LiGaSeS (Cc) by HSE06 => calculated electronic band gap 3.6 eV
Zr2AlN (P63/mmc) by r2SCAN => calculated electronic band gap 0.0 eV
Co$_2$F$_3$Li$_6$NiO$_6$ (P-1, triclinic) by r²SCAN+U => calculated electronic band gap 1.0 eV
O$_6$Pb$_2$SbY (C2/c, monoclinic) by r2SCAN => calculated electronic band gap 3.3 eV